First-principles data

An O atom (bonded to 3 In and 1 Zn; to 4 In without the defect; 2.15 Å from the defect) at an O vacancy (charge +2; the missing O was bonded to 3 In and 1 Zn; nearest metals Zn at 1.8 Å, In at 2.5 Å, In at 2.7 Å, In at 2.7 Å and Zn at 3.0 Å) in amorphous ternary oxide containing indium and zinc in a mole ratio of 1 to 1 was studied in LAK on r²SCAN geometries (remark: such values missed their lab check; a learned potential made the glass; includes a lasting rearrangement of the glass; the sign means little, as η is near 1), where its quadrupole coupling C_Q of ¹⁷O equals 1.04 MHz.
Within LAK on r²SCAN geometries, an O atom (bonded to 1 Ga and 3 Zn; 3.42 Å from the defect) at interstitial H (charge -1; as a hydroxyl; nearest metals Zn at 2.6 Å, Zn at 2.6 Å, Zn at 2.6 Å, Ga at 2.6 Å and Zn at 2.8 Å) in amorphous In-Ga-Zn oxide (In:Ga:Zn = 1:3:6) (remark: such values missed their lab check; a learned potential made the glass; it may ionize in a larger cell; metals trap two of the electrons, and in HSE06 such forms are almost never as stable as charge +1; includes a lasting rearrangement of the glass) is found to have a quadrupole coupling C_Q of ¹⁷O of -2.85 MHz.
An O atom (bonded to 2 In, 1 Ga and 1 Zn; 3.43 Å from the defect) at an O vacancy with one H 4.0 Å away (charge -1; as H on metal; the missing O was bonded to 1 In, 1 Ga and 1 Zn; the metals nearest to the vacant site are Ga at 1.4 Å, In at 1.7 Å, Zn at 2.2 Å, Zn at 3.3 Å and In at 3.5 Å) in amorphous InGaZnO4 was studied in DFT (r2SCAN) (remark: such values missed their lab check; a learned potential made the glass; metals trap two of the electrons, and in HSE06 such forms are almost never as stable as charge +1), where its quadrupole coupling C_Q of ¹⁷O equals 3.68 MHz and its field-gradient asymmetry η equals 0.33.
Within HSE06 on r²SCAN geometries, an O atom (neighbours Zn at 1.90 Å (which has 4 O), Zn at 1.93 Å (4 O), Zn at 2.02 Å (4 O), Zn at 2.15 Å (5 O); 2.83 Å from the defect) at interstitial H (charge -1; as H on metal; nearest metals Zn at 1.6 Å, Zn at 1.8 Å, Zn at 2.2 Å, Zn at 3.3 Å and Zn at 3.3 Å) in amorphous ternary oxide containing indium and zinc in a mole ratio of 1 to 5 (remark: such values missed their lab check; a learned potential made the glass; usually not the lowest form at this charge; includes a lasting rearrangement of the glass) is found to have a quadrupole coupling C_Q of ¹⁷O of -2.58 MHz and a field-gradient asymmetry η of 0.68.
Within HSE06 on r²SCAN geometries, an O atom (of a hydroxyl; neighbours In at 2.10 Å (which has 6 O), Zn at 2.11 Å (4 O), Zn at 2.43 Å (5 O); H at 0.968 Å; 0.97 Å from the defect) at interstitial H (charge +1; as a hydroxyl; nearest metals Zn at 2.5 Å, In at 2.6 Å, Zn at 2.6 Å, Zn at 2.6 Å and In at 3.0 Å) in amorphous ternary oxide containing indium and zinc in a mole ratio of 1 to 2 (remark: such values missed their lab check; a learned potential made the glass; includes a lasting rearrangement of the glass) is found to have a quadrupole coupling C_Q of ¹⁷O of -6.54 MHz and a field-gradient asymmetry η of 0.45.
Within HSE06 on r²SCAN geometries, an O atom (bonded to 2 Ga and 1 Zn; 3.37 Å from the defect) at interstitial H (charge +1; as a hydroxyl; nearest metals Zn at 2.4 Å, Zn at 2.6 Å, Zn at 3.1 Å, Ga at 3.1 Å and Zn at 3.1 Å) in amorphous ternary oxide containing gallium and zinc in a mole ratio of 1 to 5 (remark: such values missed their lab check; a learned potential made the glass) is found to have a quadrupole coupling C_Q of ¹⁷O of 5.49 MHz.
Within DFT (r2SCAN), an O atom (bonded to 2 Ga and 1 Zn; 2.69 Å from the defect) at an O vacancy holding one H (charge -1; as H on metal; the missing O was bonded to 2 Ga and 1 Zn; nearest metals Ga at 1.6 Å, Ga at 1.6 Å, Zn at 2.3 Å, Ga at 2.9 Å and Ga at 3.1 Å) in amorphous ternary oxide containing gallium and zinc in a mole ratio of 5 to 1 (remark: such values missed their lab check; a learned potential made the glass; metals trap two of the electrons) is found to have a quadrupole coupling C_Q of ¹⁷O of 5.71 MHz and a field-gradient asymmetry η of 0.35.
An O atom (bonded to 4 In at 2.14 to 2.35 Å) in amorphous ternary oxide containing indium and zinc in a mole ratio of 5 to 1 (defect-free, quenched sample 7) was studied in HSE06 on r²SCAN geometries (remark: such values missed their lab check; a learned potential made the glass), where its quadrupole coupling C_Q of ¹⁷O equals 3.67 MHz.